First-principles data

amorphous indium gallium zinc oxide (In:Ga:Zn = 2:3:1 in atomic ratio) with interstitial oxygen, at a site where it rests at charge 0 as a peroxide ion, with O bonded to In at 2.12 Å, In at 2.19 Å, and O bonded to Ga at 2.00 Å, Ga at 2.03 Å by HISS (remark: a learned potential made the glass; not checked against measurements, and a related check on crystals missed; one site in one model) → (0/2−) thermodynamic transition level below the conduction band edge 1.72 eV, (0/2−) thermodynamic transition level above the valence band edge 1.93 eV
non-crystalline In-Zn oxide of metal composition In:Zn = 1:1, In atom (bonded to 4 O and 1 H; to 5 O without the defect; 1.79 Å from the defect) at interstitial H (charge -1; as H on metal; nearest metals Zn at 1.7 Å, In at 1.8 Å, Zn at 2.7 Å, Zn at 2.8 Å and Zn at 2.8 Å) by HSE06 on r²SCAN geometries (remark: such values missed their lab check, which had only other elements; a learned potential made the glass; usually not the lowest form at this charge) → ¹¹⁵In C_Q 334 MHz
the reaction RuO3(OH)* + H* → RuO3* + H2O* on Ru(10-11) by harmonic transition-state theory on RPBE//rev-vdW-DF2 (remark: the saddle is only one stage's, and another may be higher; the barrier may be far too high, as the path may not begin at the reactant's lowest pose; the path may not begin at the reactant's pose; DFT didn't follow the whole path) → log10 k<sub>b</sub> (s⁻¹ per site, unit coverages) at 300 °C 7.7
amorphous SiO<sub>2</sub> terminated with free OH groups at 1.4 per nm², etch step (*O)3Si(OH) + HF(g) + HF(g) → (*O)2SiF(OH) + *OH + HF(g) (HF breaking the Si-O back bond, with a second HF as the proton's relay), scission of the 1.66 Å bond at the Si with starting Si-O bonds of 1.62, 1.64, 1.64 and 1.66 Å, in-plane cell area 1.45 nm² by HSE06-D3(BJ)//r²SCAN+rVV10 (remark: not checked against measurements; one patch of a glass that a learned potential made; one site of one small amorphous model; the surface is metastable, as it has a lower form) → co-adsorption energy of the two reactant molecules (negative if bound) -1.22 eV, energy of the separated products relative to the separated reactants for the best site found -2.21 eV
Co1 Si2 (space group No. 225), freestanding 3.07 nm (111) film, 30 atomic layers thick, terminated on each side by Si 0.77 Å above the next Co plane before relaxation, ordered top-side O adsorption at 8.2×10¹⁴ atoms/cm², [1-21] transport at 300 K by RPBE on rescaled r²SCAN geometries (remark: not checked against measurements) → width-normalized ballistic conductance 27.6 G₀/nm, Sharvin conductance per unit cross section G<sub>Sh</sub>/A 0.687 ×10¹⁵ S/m², (G<sub>bal</sub>/A)/(G<sub>bal</sub>/A)_bulk 0.862, conductivity relative to bulk at the same constant relaxation time 0.671, ballistic conductance ratio G/G<sub>clean</sub> (same crystallographic direction) 0.930
clean (101) face of anatase-phase TiO<sub>2</sub>, etch step COF2(g) → COF (on 1 O and 1 Ti) + F (on 1 Ti) (COF2 breaking its C-F bond), cell area 1.16 nm² by HSE06-D3(BJ)//r²SCAN+rVV10 (remark: not checked against measurements) → ΔE<sub>ads</sub> prior to reaction (< 0 when bound) -0.57 eV, energy of reaction (infinitely separated reactants to product) -1.49 eV
cubic Dy<sub>2</sub>O<sub>3</sub>, W substitutional on Dy, at the 8a Wyckoff position with 6 O nearest neighbours, average distance 2.28 Å by r²SCAN → nearest-neighbor W-O distance (charge state +3) 1.95 Å, W displacement from the ideal lattice site, charge state +3 0.00 Å, nearest-neighbor W-O distance (charge state +1) 2.08 Å, W displacement from the ideal lattice site, charge state +1 0.00 Å, nearest-neighbor W-O distance (charge state -1) 2.18 Å, W displacement from the ideal lattice site, charge state -1 0.24 Å
P21/c-phase ZrO<sub>2</sub> with 6.25% of cation sites La, 6.25% of cation sites Ga and 3.12% of O sites vacant to compensate charge, zero external stress, random alloy modelled by one Zr<sub>28</sub>La<sub>2</sub>Ga<sub>2</sub>O<sub>62</sub> SQS by r²SCAN+rVV10 → ECN(La) 6.9, average length of bonds to La 2.408 Å, ECN(Zr) 6.5, average length of bonds to Zr 2.137 Å, ECN(Ga) 4.5, average length of bonds to Ga 1.951 Å
a-InGaZnO<sub>4</sub> obtained at a quenching rate of 3 K ps⁻¹, Zn atom (bonded to 4 O; 2.55 Å from the defect) at an O vacancy holding one H (charge +1; as H on metal; the missing O was bonded to 3 Ga; nearest metals Ga at 1.6 Å, Ga at 2.1 Å, Ga at 2.7 Å, Ga at 2.8 Å and In at 3.3 Å) by r²SCAN (remark: such values missed their lab check; a learned potential made the glass; includes a lasting rearrangement of the glass) → C_Q(⁶⁷Zn) -17.5 MHz, asymmetry parameter η of the electric field gradient tensor 0.69
fully OH-functionalized Si(111), one OH per top-layer atom, surface O atom (bonded to Si, and to Mo of the adsorbate; 0.1 Å below the adsorbate-free surface's top heavy atom) beside the adsorbed product of the step O-H* + MoO2Cl2 → O-MoO2Cl* + HCl, 0.87 nm⁻² coverage by HSE06 ΔSCF on r²SCAN+rVV10 geometries (remark: its lab check passed, but had no case like this; an idealized termination; the product may have lower forms; less sure, as electrons probably drifted into a level that the hole pulls down) → oxygen 1s ionisation energy referred to the adsorbate-free surface's vacuum level after calibration against a single measured line 536.52 eV
C1 Si1 (space group No. 186), primary knock-on silicon atom, 4H stacking, struck atom on one of the non-equivalent sites with 4 C first neighbours, 0 K cell of 192 atoms, knock-on direction [0.71 0.07 -0.78 1], tilted 22° from the vector to a bonded neighbour, C atom 1.8 Å ahead along the recoil line and 0.7 Å off it, individual trajectory with 67.5 eV initial kinetic energy by r²SCAN molecular dynamics → excess potential energy over the defect-free crystal at t = 3.67 fs 12.66 eV, excess potential energy over the defect-free crystal at t = 5.32 fs 19.64 eV, excess potential energy over the defect-free crystal at t = 7.17 fs 15.87 eV, excess potential energy over the defect-free crystal at t = 11.22 fs 19.91 eV, excess potential energy over the defect-free crystal at t = 16.64 fs 31.59 eV, excess potential energy over the defect-free crystal at t = 24.56 fs 35.20 eV
otherwise hydrogen-covered GaN(0001) surface, reaction In(CH3)3(g) + NH2* → NH(In(CH3)2)* + CH4(g) (exchange with a surface group; the two bonds swap partners) at a surface Ga atom, 3/4 ML H, with an H-terminated Ga neighbour, 1.05 nm² supercell by r²SCAN+rVV10 (remark: the surface rearranged as it relaxed) → ZPE contribution to the overall reaction energy, with reactants and products both at infinite separation -0.05 eV
polar o-ZrO<sub>2</sub> co-doped on the cation sublattice with Al (6.25%) and Ta (6.25%), zero pressure, single Zr<sub>28</sub>Al<sub>2</sub>Ta<sub>2</sub>O<sub>64</sub> SQS realization, lowest switching path found with all atoms free to move independently, 32 f.u. by r²SCAN+rVV10 (remark: the saddle is unconfirmed) → volume per cation at the transition state 33.73 Å³, calculated bandgap (at the transition state) 4.3 eV
F/ε-TaN(10-11) (atomic adlayer, N-terminated substrate), supercell area of 1.12 nm² by optB88-vdW//rev-vdW-DF2 (remark: not checked against measurements) → mean formation energy per adsorbate at 0.9 per nm², against F<sub>2</sub>(g) -5.16 eV, mean formation energy per adsorbate at 3.6 per nm², against F<sub>2</sub>(g) -5.15 eV, mean formation energy per adsorbate at 7.1 per nm², against F<sub>2</sub>(g) -4.82 eV, mean formation energy per adsorbate at 10.7 per nm², against F<sub>2</sub>(g) -4.51 eV, mean formation energy per adsorbate at 12.5 per nm², against F<sub>2</sub>(g) -4.29 eV
gaseous AlMe(dmae), name: (2-dimethylaminoethoxo)(methyl)aluminium by binary-encounter-Bethe (BEB) theory on Hartree-Fock orbitals with an ωB97M-V threshold (remark: not checked against measurements) → total ionisation cross section σ<sub>ion</sub> for 8 eV electrons 0.788 Å², total ionisation cross section σ<sub>ion</sub> for 10 eV electrons 1.38 Å², total ionisation cross section σ<sub>ion</sub> for 12 eV electrons 2.03 Å², total ionisation cross section σ<sub>ion</sub> for 15 eV electrons 3.58 Å², total ionisation cross section σ<sub>ion</sub> for 20 eV electrons 7.43 Å², total ionisation cross section σ<sub>ion</sub> for 30 eV electrons 13.5 Å²
the reaction CHNH2* → CHNH* + H* on Mo(111) by RPBE//rev-vdW-DF2 (remark: not checked against measurements) → reaction energy at infinite separation of the adsorbed species -0.40 eV
the gas-phase reaction Ge(MeCp)2 → Ge(MeCp) + MeCp by ωB97M-V//PBE0-D3(BJ) (remark: not checked against measurements) → bond dissociation enthalpy, ΔH_298 259.5 kJ mol⁻¹, ΔG<sub>rxn</sub> at 298 K and 1 bar 201 kJ mol⁻¹, ΔG<sub>rxn</sub> at 500 K and 1 bar 159 kJ mol⁻¹, ΔG<sub>rxn</sub> at 700 K and 1 bar 118 kJ mol⁻¹
zinc-blende SiGe (space group F-43m), vacancy of Ge, an ordered alloy, charge -3, spin 1/2, about C2v symmetry, nucleus: Si with 4 Ge at 2.41 to 2.46 Å, 4.39 Å from the atom with the most spin, mean of 2 alike by PBEsol on HSE06 geometries (remark: a lower, rearranged state exists; the state is in doubt) → net spin within the atom's Voronoi cell 0.039 electrons
amorphous In-Ga-Zn oxide (In:Ga:Zn = 2:1:1), In atom (bonded to 5 O; 3.90 Å from the defect) at an O vacancy holding one H (charge -1; as H on metal; the missing O was bonded to 1 In and 2 Ga; nearest metals Ga at 1.8 Å, In at 2.1 Å, Ga at 2.7 Å, In at 3.2 Å and Zn at 3.3 Å) by HSE06 on r²SCAN geometries (remark: such values missed their lab check, which had only other elements; a learned potential made the glass; it may ionize in a larger cell; metals trap two of the electrons, and in HSE06 such forms are almost never as stable as charge +1; includes a lasting rearrangement of the glass) → ¹¹⁵In C_Q -274 MHz
oxidative attack of HO<sub>2</sub>⁻ on the Si–Si bond of the SiH(OH)<sub>2</sub>–SiH<sub>3</sub> cluster model of Si in water, stepwise oxidative pathway, 1 M etchant, 3 added explicit waters by DLPNO-CCSD(T)/CBS//B3LYP-D4 plus ωB97M-V/SMD solvation (remark: this method missed its lab check; the change with temperature is unreliable) → log10 of the per-bond transition state theory rate in s⁻¹ at 80 °C in 1 M etchant 8.1
the gas-phase dissociative ionization e⁻ + SiH(NEt2)2 → Si(NEt2)2⁺ + H + 2 e⁻ by B2GP-PLYP-D3(BJ)//ωB97X-D3(BJ) (remark: not checked against measurements) → thermochemical onset at 0 K 8.91 eV
intermediate in the gas-phase protonolysis reaction MoO<sub>2</sub>Br<sub>2</sub> + N<sub>2</sub>H<sub>4</sub> → MoO<sub>2</sub>(NH<sub>2</sub>NH)Br + HBr, 2S + 1 = 1, sole reacting bonds: old H-N, new Mo-N by ωB97X-D3(BJ) → d(H–Br) for the bond formed by the reaction 2.06 Å, Mayer bond order of the H–Br bond formed in the reaction 0.31
o-HfO<sub>2</sub> (space group No. 29), complex of a N substitutional on O and a F substitutional on O, most stable configuration of each charge state by DD-r²SCAN (remark: the supercell may bias an open shell's anisotropy; not checked against measurements) → lowest of the three principal elastic dipole components, charge +1, Fermi level pinned to the VBM (positive = lattice dilation) 0.3 eV, intermediate principal component of the defect elastic dipole in charge state +1, Fermi energy at the valence-band maximum, positive for a defect that expands the host 3.6 eV, P<sub>max</sub>(q = +1, E<sub>F</sub> = E<sub>VBM</sub>), largest eigenvalue of the elastic dipole tensor (positive = expansion) 6.4 eV
diffusion of the Ti self-interstitial along the coincidence interface of C54 TiSi2(001) with bcc Ta(110), matched at 6:15 surface cells, rotated by 10.7°, Ta strained by 1.6% and 0.2%, with a the shortest axis and c the longest by RPBE (remark: the same calculation in r2SCAN missed its lab check; an idealized interface) → [110] migration barrier 2.39 eV, in-plane diffusion barrier ⊥ [110] 2.39 eV